First-principles data

Task: estimate the ωB97M-V//r²SCAN+rVV10 result for the reaction Hf* + F* + Ga(NMe2)3(g) → Hf(NMe2)* + GaF(NMe2)2(g) at the added Hf atom (originally bonded to 6 F) on HfF4 (100) with one HfF4 unit added (simulation cell with a 1.52 nm² cross-section parallel to the surface) (remark: not checked against measurements).
Answer: ΔE_rxn for the ligand-uptake step 0.08 eV

Q: What does RPBE//r²SCAN+rVV10 give for the reaction In(OH)2* + F* + H2O(g) → In(OH)3* + HF(g) at a top In atom (originally bonded to 3 O and 3 F) on fluorinated (111)-oriented slab of bixbyite In2O3 with 3.4 × 10¹⁴ fluorine atoms per cm² (simulation cell with a 1.78 nm² cross-section parallel to the surface) (remark: not checked against measurements)?
A: The ΔE_rxn for the ligand-uptake step is 0.34 eV.

Task: estimate the r²SCAN+rVV10 result for the reaction Pb* + F* + HNMe2(g) → Pb(NMe2)* + HF(g) at a top Pb atom (originally bonded to 7 F) on β-PbF2(111) (1.35 nm² cell) (remark: not checked against measurements; may include a rearrangement of the surface).
Answer: ΔE_rxn for the ligand-uptake step 1.50 eV

Q: What does r²SCAN+rVV10 give for the reaction Cu* + Cl* + CF3COOH(g) → Cu(CF3COO)* + HCl(g) at a top Cu atom (originally bonded to 4 Cl) on (001)-oriented CuCl2 surface (simulation cell with a 1.67 nm² cross-section parallel to the surface) (remark: not checked against measurements; a lower magnetic state may exist)?
A: The ΔE_rxn for the ligand-uptake step is 0.60 eV.